First-principles data

| Formula | Space group | Functional | Computed Eg [eV] |
|---|---|---|---|
| BaPbAu4S4 | C2 | hybrid DFT (HSE06) | 2.56 |
| tellurium diiodide (TeI2) | P-3m1 | hybrid DFT (HSE06) | 1.67 |
| SbAs2Te3I3 | C2/m | hybrid DFT (HSE06) | 1.09 |
| CaU2N4 | R-3m | DFT (r2SCAN) | 0.76 |
| ideal β-cristobalite beryllium fluoride | - | r2SCAN+rVV10 | 8.47 |
| KNaO | P4/nmm | hybrid DFT (HSE06) | 3.77 |
| Cs3P7 | R3 | HSEsol | 1.99 |
| Rb2MgCl2F2 | I4/mmm | r2SCAN+rVV10 | 6.24 |